Cl on O's site in amorphous InGaZnO4 of low density (4.75 g/cm³), at an O site originally bonded to Ga at 1.80 Å, Zn at 1.91 Å, Zn at 2.10 Å by r2SCAN (remark: a learned potential made the glass; not checked against measurements; one site in one model; in a larger cell the conduction band may take its electrons) -> (-1/+1) defect level below the bottom of the conduction band -0.60 eV
interstitially incorporated O2 molecule in amorphous indium-zinc oxide (In:Zn molar ratio of 2:1), at a site beside a void where it rests at charge 0 as a triplet O2 molecule, with O bonded to Zn at 2.18 Å, In at 2.62 Å, and O bonded to In at 2.59 Å by HSE06 (remark: a learned potential made the glass; not checked against measurements, and a related check on crystals missed; one site in one model; includes a lasting rearrangement of the glass) -> (-1/0) defect level below the bottom of the conduction band 0.92 eV, (-2/-1) defect level below the bottom of the conduction band -0.04 eV